Simulation summary

Calculations on V9TlGe2 (space group Pmmm) with PBE yield a volume per atom of 14.2 A^3/atom.

With CHGNet 0.3.0 (machine-learned potential), we obtain for delta′-LiAl₃ (uniaxial strain ε = -0.75% along [111]) a strain-induced change in total energy of 0.186 meV atom⁻¹ and a σ (uniaxial, tension positive) of -0.505 GPa.

With PBE, we obtain for O4 Ti1 V1 (space group No. 119) (-2% isotropic strain within the (110) plane) a volume per atom of 11.1 A^3/atom.

With r2SCAN+D3(BJ), we obtain for Ga4Se3S (space group P3m1) a directionally averaged hole effective mass (harmonic mean) of 0.368 m₀.

Calculations on ordered LiZn₀.₅Cd₀.₅P (space group No. 115) (uniaxial strain ε = +2% along [100]) with PBE+D3 yield a theoretical smallest valence-to-conduction band gap at the same k-point of 0.847 eV.

Calculations on Ti5HfCN5 (space group Cm) (+0.5% uniaxial strain along [100]) with GFN1-xTB (tight binding) yield a volume per atom of 9.5 A^3/atom.

Calculations on Bi₂S₃ (bismuth sulfide) (space group No. 166) with PBEsol yield a density of states within about 0.2 eV of the Fermi energy of 0.275 states/eV per atom.

With SevenNet-0 (machine-learned potential), we obtain for ordered Hf₀.₂₅Zr₀.₇₅O₂ (space group No. 121) a formation energy from the elements of -3.39 eV per atom.

With LDA, we obtain for Co1 Ni1 Pd2 (space group No. 123) a magnetic moment of 0.82 μ_B/atom.

Calculations on TiSi (space group Cmmm) (-1% biaxial strain in the (001) plane) with PBE yield a volume per atom of 14.4 A^3/atom.

With PBE+D3, we obtain for rutile tin dioxide (space group No. 136) a softest optical mode frequency at q = 0 (negative if unstable) of 87.05 cm-1.

With LDA, we obtain for Cs2 I1 P1 Rb2 (space group No. 166) a bulk modulus of 10 GPa.

Calculations on ordered Sn₀.₅Si₁.₅GeC (space group No. 8) (uniaxial strain ε = -1% along [001]) with PBEsol yield a density of states within about 0.2 eV of the Fermi energy of 0.095 states/eV per atom, a strain-induced change in total energy of 0.958 meV atom⁻¹ and a σ (uniaxial, tension positive) of -1.818 GPa.

Calculations on Al1 As1 C1 W1 (space group No. 156) with PET-OMAD-S (machine-learned potential) yield a G_H of 24.30 GPa, an E_VRH of 69.08 GPa, a second-order elastic constant C11 of 200.0 GPa, a second-order elastic constant C12 of 175.4 GPa, a second-order elastic constant C13 of 99.04 GPa and a second-order elastic constant C33 of 189.8 GPa.

With Tersoff (force field), we obtain for ordered Si₀.₅Ge₀.₅ (space group No. 119) a volume per atom of 21.3 A^3/atom.

Calculations on ordered Ta₀.₅Nb₀.₅N (space group No. 12) (-1.5% isotropic strain within the (001) plane) with PBEsol yield a first-shell N bond distance (max.) of 2.224 angstrom and an out-of-plane strain ε_⊥ for the (001) orientation of 1.006 %.